Q: What does hybrid DFT (HSE06) give for an Ir atom occupying an In lattice site in InP (most favourable atomic arrangement for each defect charge) (remark: the spin is unsure)?
A: The minimum principal component of the elastic dipole tensor for q = 0 (positive = expansive) is -10.4 eV, the middle principal value of the elastic dipole tensor Pij at q = 0 (positive = expands the crystal) is -5.4 eV and the largest principal value of the elastic dipole tensor in charge state 0 (positive for lattice expansion) is -5.4 eV.

Q: What does DFT (r2SCAN) give for an O atom (bonded to 2 Ga and 1 Zn; 3.53 Å from the defect) at an O vacancy (charge +2; the missing O was bonded to 3 In and 1 Zn; nearest metals In at 2.2 Å, In at 2.4 Å, In at 2.4 Å, Zn at 2.9 Å and Ga at 3.5 Å) in amorphous In-Ga-Zn oxide (In:Ga:Zn = 2:1:1) (remark: such values missed their lab check; a learned potential made the glass; includes a lasting rearrangement of the glass)?
A: The ¹⁷O quadrupolar coupling constant C_Q is -5.03 MHz and the quadrupolar asymmetry parameter ηQ is 0.78.